Computed values

## Mn₃FeN₄ (No. 121)
r²SCAN results
interband imaginary permittivity ε″ at 3 eV: 11
interband imaginary permittivity ε″ at 5 eV: 5.6

## CaZnAl3 (I-4m2)
r²SCAN results
interband imaginary permittivity ε″ at 3 eV: 21
interband imaginary permittivity ε″ at 5 eV: 4.3

## ordered Sn₀.₂₅Ge₀.₇₅ (No. 115)
r²SCAN results
interband imaginary permittivity ε″ at 3 eV: 18
interband imaginary permittivity ε″ at 5 eV: 11

## Ca2AuGe (P21/m)
r²SCAN results
interband imaginary permittivity ε″ at 0.5 eV: 12
interband imaginary permittivity ε″ at 0.75 eV: 14
interband imaginary permittivity ε″ at 1 eV: 16
interband imaginary permittivity ε″ at 1.25 eV: 18
interband imaginary permittivity ε″ at 1.5 eV: 26
interband imaginary permittivity ε″ at 2 eV: 16

## Ba₃Sn₅ (No. 63)
r²SCAN results
interband imaginary permittivity ε″ at 3 eV: 13
interband imaginary permittivity ε″ at 5 eV: 5.7

## Ti₂FeCo (No. 123)
r²SCAN results
interband imaginary permittivity ε″ at 0.5 eV: 15
interband imaginary permittivity ε″ at 0.75 eV: 17
interband imaginary permittivity ε″ at 1 eV: 20
interband imaginary permittivity ε″ at 1.25 eV: 19
interband imaginary permittivity ε″ at 1.5 eV: 22
interband imaginary permittivity ε″ at 2 eV: 24

## hcp Cd (P63/mmc)
r²SCAN results
interband imaginary permittivity ε″ at 3 eV: 5.7
interband imaginary permittivity ε″ at 5 eV: 0.85

## Ca₂Zn₄Ga₃Sn (No. 115)
r²SCAN results
interband imaginary permittivity ε″ at 0.5 eV: 29
interband imaginary permittivity ε″ at 0.75 eV: 25
interband imaginary permittivity ε″ at 1 eV: 17
interband imaginary permittivity ε″ at 1.25 eV: 11
interband imaginary permittivity ε″ at 1.5 eV: 17
interband imaginary permittivity ε″ at 2 eV: 21